With DFT-PBEsol, we obtain for TiP [I41md] a net magnetization of 0.17 μ_B/atom.
With HISS, we obtain for a (100) film of Co3PtPd2 (about 11 Å thick (on the ordered crystal's own axes)) a net magnetization of 1.29 μ_B/atom.
With HSE12, we obtain for a film with its surfaces parallel to the (110) planes of AlRhFeHf (thickness ≈ 9 Å, Ga substituted for the outermost Al) a net magnetization of 0.28 μ_B/atom.
Calculations on CrAsTe (001) [No. 198] (slab thickness = 12.5 Å) with TASK yield a net magnetization of 1.00 μ_B/atom.
Calculations on Ga₂MnMg₆ [No. 189] with MS1 (remark: not the ground state) yield a net magnetization of 0.40 μ_B/atom.
Calculations on CoCrP [No. 62] with DFT-HSE06 yield a net magnetization of 1.32 μ_B/atom.
Calculations on NiY₂BaO₅ (100) [No. 71] (slab thickness = 7.5 Å) with DFT-HSE06 (remark: not the ground state; doubtful: two programs disagree under PBEsol) yield a net magnetization of 0.22 μ_B/atom.
Calculations on PtCo₂Ir [No. 166] with DFT-r2SCAN yield a net magnetization of 1.22 μ_B/atom.